Calculations on monoclinic Mg₂B₃ (C2/m) with r2SCAN meta-GGA (remark: doubtful: the cell's symmetry or starting geometry may have kept it from a lower structure) yield a mean distance from the B site to its first shell of neighbours of 1.556 Å.
With r2SCAN meta-GGA, we obtain for monoclinic Al₅BNP₃As₂ (Pm) a mean distance from the B site to its first shell of neighbours of 1.566 Å.
Calculations on B8N2AsP3Sb2 (C2) with r2SCAN meta-GGA yield a mean distance from the B site to its first shell of neighbours of 1.621 Å.
With r2SCAN meta-GGA, we obtain for B2Al4N3As3 (Cm) (remark: doubtful: the result may have an error that comes from the set-up or the analysis) a mean distance from the B site to its first shell of neighbours of 1.988 Å.
Calculations on InB2NSb2 (Cm) with r2SCAN meta-GGA yield a mean distance from the B site to its first shell of neighbours of 1.542 Å.
With r2SCAN meta-GGA, we obtain for monoclinic B₅N₂Sb₃ (Cm) a mean distance from the B site to its first shell of neighbours of 1.934 Å.